Simulation summary

* 3C-carborundum, F dopant on a C site, lowest-energy configuration for each charge state: DD-r2SCAN (remark: not checked against measurements) relaxation volume (charge +1, Fermi level at the valence band top) 4.3 Å³, relaxation volume (charge +1, Fermi level at the conduction band bottom) 4.0 Å³, slope of the formation energy with tensile biaxial strain in the (001) plane (charge +1, Fermi level at the valence band top, minimum over orientations) -177 meV/%, slope of the formation energy with tensile biaxial strain in the (001) plane (charge +1, Fermi level at the valence band top, maximum over orientations) 101 meV/%, slope of the formation energy with tensile strain under uniaxial stress along [110] (charge +1, Fermi level at the valence band top, minimum over orientations) -94 meV/%, slope of the formation energy with tensile strain under uniaxial stress along [110] (charge +1, Fermi level at the valence band top, maximum over orientations) 106 meV/%
* indium gallium zinc oxide in P2/m, monoclinic, Se dopant on an O site, cations ordered, energetically most favourable configuration at each charge: r²SCAN (remark: not checked against measurements) relaxation volume (charge +2, Fermi level at the valence band top) 21.9 Å³, relaxation volume (charge +2, Fermi level at the conduction band bottom) 28.2 Å³, slope of the formation energy with tensile biaxial strain in the (001) plane (charge +2, Fermi level at the valence band top) -12 meV/%, slope of the formation energy with tensile strain under uniaxial stress along [100] (charge +2, Fermi level at the valence band top) -20 meV/%
* o-hafnium(IV) oxide in Pca2<sub>1</sub>, orthorhombic, C dopant on an O site neighboring the O vacancy, lowest-energy configuration for each charge state: HSE06 (remark: an unsure charge correction; not checked against measurements) relaxation volume (charge -4, Fermi level at the valence band top) 11.2 Å³, relaxation volume (charge -4, Fermi level at the conduction band bottom) 5.6 Å³
* elemental silicon, Nb interstitial, lowest-energy configuration for each charge state: HSE06 (remark: the spin is unsure) relaxation volume (charge +1, Fermi level at the valence band top) 9.6 Å³, relaxation volume (charge +1, Fermi level at the conduction band bottom) 6.8 Å³, slope of the formation energy with tensile biaxial strain in the (001) plane (charge +1, Fermi level at the valence band top) -74 meV/%, slope of the formation energy with tensile strain under uniaxial stress along [110] (charge +1, Fermi level at the valence band top) -35 meV/%